* K4W2OCl10 (space group Fmmm): HSEsol (remark: doubtful: the cells may differ in a second way, such as a distortion that only some of them made, so their differences needn't come from the stated change) density of states within about 0.4 eV of the Fermi level 0.308 states/eV per atom
* HfZrCTe (space group P63mc), I substituting for Te, 1 in 8: BEEF-vdW density of states within about 0.4 eV of the Fermi level 0.299 states/eV per atom
* SrLa2O4 (space group Fd-3m, #227), Hf substitutional on La, on 1 of 8 sublattice sites: r2SCAN+D3(BJ)-ATM net spin moment of the cell 1 μB, largest spin moment on one atom 0.035 μB
* SrAuIn (100) (space group Pnma, #62), t_film = 7.7 Å: HSE12s computed band gap 0.00 eV
* SnTaVS6 (space group Cm, #8), 2D sheet, thickness of 2 layers: r2SCAN+D3(BJ) (remark: doubtful: the average over energy may be far from the value at the Fermi level itself, and can even change the other way) density of states within about 0.2 eV of the Fermi level 0.139 states/eV per atom
* CsRbK2Ca4Sb4 (space group I4mm, #107): PBEsol volume 39.3 Å³/atom
* Ta4NbMo (space group Amm2, #38): PET-OMAD-S (machine-learned potential) bulk modulus 180 GPa
* WRu2Si, slab model of the (110) surface, film thickness ~8 Å, plane indexed on the ordered lattice, Ni replacing the outermost Ru atoms: optPBE-vdW computed band gap 0.00 eV